First-principles data

InMgSrBa (space group No. 216) / vdW-DF / density of states N(E) averaged over approximately E_F ± 0.2 eV 0.864 states/eV per atom / average Fermi velocity 3.790 10⁵ m/s
SnMn3, (10-10)-oriented film, about 9 Å thick / HSE06 (remark: doubtful: the result may owe much to the strain of another method's geometry) / work function Φ 4.42 eV
Al4NiRh2Ir (space group No. 166), neutral Ni-on-Ir antisite defect, 32-atom cell / LDA / density of states N(E) averaged over approximately E_F ± 0.4 eV 0.489 states/eV per atom
FePSe (space group No. 14), neutral vacancy on the P sublattice, 48-atom cell / r2SCAN / net spin magnetisation per cell 5 μB / highest spin magnetic moment among all atomic sites 2.181 μB
Zn5Au2Co (space group No. 139), (100) facet, 3.9 Å film / r2SCAN / computed band gap 0.00 eV
Sn4PdIr2 (space group No. 166) / SevenNet-l3i5 (machine-learned potential) / compression modulus 100 GPa
Co2NiSe4 (space group No. 12), (010) facet, 5.3 Å film / optPBE-vdW / density of states N(E) averaged over approximately E_F ± 0.2 eV 0.620 states/eV per atom / spin polarization around the Fermi energy -18.00 % / highest spin magnetic moment among all atomic sites 0.590 μB
FePd6Zn5 (space group C2/m), (100) surface, 6.5 Å film / PBEsol / density of states N(E) averaged over approximately E_F ± 0.2 eV 0.502 states/eV per atom / spin polarization around the Fermi energy -35.31 % / highest spin magnetic moment among all atomic sites 3.153 μB
VCoNi2Si5 (space group Imm2) / vdW-DF3-opt1 (remark: doubtful: the average over energy may be far from the value at the Fermi level itself, and can even change the other way) / density of states N(E) averaged over approximately E_F ± 0.2 eV 0.367 states/eV per atom
ordered Cs0.5Li0.5CuBr2 (space group No. 23), (100) facet, 9.8 Å film / HSE06 / CBM depth below vacuum 2.53 eV
Y3MnAl3Ge2 (space group P-62m), (10-10) surface, 17.9 Å film / HISS (remark: not the ground state) / magnetic moment per atom 0.39 μB per atom
chalcopyrite AlCuTe2, Mn incorporated on the Cu sublattice, 1 in 8 / r2SCAN / energy of substitution 0.69 eV
MnMgSe2 (space group No. 115) / HSE06 / highest spin magnetic moment among all atomic sites 4.491 μB
AlZrSc2C (space group No. 123), neutral vacancy on the Sc sublattice, 30-atom cell, from the pure elements / MACE-MPA-0 (machine-learned potential) / formation enthalpy 3.22 eV
InCuFe2Se4 (space group I-42m), Zn substituting for In, 1 in 4 / r2SCAN (remark: doubtful) / net spin magnetisation per cell 0.001 μB / highest spin magnetic moment among all atomic sites 3.358 μB
ordered Mg0.5Zn0.375Hg0.125F (space group No. 166) / PET-MAD-S 1.6 (machine-learned potential) / volume 16.4 A^3/atom